Computed values

Within RPA@r2SCAN, Nb [Fddd] is found to have an energy relative to the body-centred cubic (bcc) structure of 137.7 meV atom⁻¹.